With SCAN, we obtain for ordered W0.25Mo0.75C (P63/mmc) (biaxially strained by +2.4% in the (0001) plane, cell otherwise fixed) a density of states within about 0.4 eV of the Fermi level of 0.365 states/eV per atom.
With PET-OMAD-S (machine-learned potential), we obtain for the sodium gold antimonide NaAu4Sb2 (R-3m) a lowest optical phonon at the zone centre (negative if imaginary) of 35.04 cm⁻¹.
Calculations on the magnesium cadmium mercury selenide MgCd2HgSe4 (Pmm2) with GLLB-SC yield a mean electron effective mass of 0.11 electron masses.
Calculations on BiClCuSb (R3m) (at 1 GPa) with DFT-PBE yield a volume of 30.4 Å³ per atom.
Calculations on the tungsten titanium oxide WTiO4 (Cmmm) with DFT-PBEsol yield a longest distance from O to its first shell of neighbours of 2.019 Å.
Calculations on L21 CuRh2Sn (under biaxial strain of +3.6% in the (001) plane) with MACE-MPA-0 (machine-learned potential) yield an energy relative to the unstrained cell of 15.89 meV/atom and a mean in-plane stress, positive in tension of 5.130 GPa.
Calculations on Pb2SeTe2Zn (P3m1) (at 1.5 GPa) with DFT-r2SCAN yield a volume of 29.3 Å³ per atom.
Calculations on Cr2In intermetallic (I4/mmm) (+5.4% shear deformation between [100] and [001]) with DFT-PBEsol yield a density of states within about 0.2 eV of the Fermi level of 0.916 states/eV per atom, a mean Fermi velocity of 2.719 10⁵ m/s, an energy relative to the unstrained cell of 12.74 meV/atom and a shear stress of 5.320 GPa.
With DFT-PBE, we obtain for Na2MnCl4 (Pbam) (-1.5% uniaxial strain along [001]) a largest spin moment on one atom of 4.463 μB, an energy relative to the unstrained cell of 0.681 meV/atom and a uniaxial stress, positive in tension of -0.575 GPa.
Calculations on Co6PtNi intermetallic (P-6m2) (+2% [11-20] uniaxial strain) with BLYP yield a density of states within about 0.2 eV of the Fermi level of 0.691 states/eV per atom, a spin polarisation near the Fermi level of -52.92 % and a largest spin moment on one atom of 1.667 μB.
With PET-MAD-S 1.6 (machine-learned potential), we obtain for ordered In0.375Ga0.625Sb (P3m1) a formation energy of -0.21 eV per atom.
With DFT-PBEsol, we obtain for Al2B2InN5 (R3m) a volume of 9.5 Å³ per atom.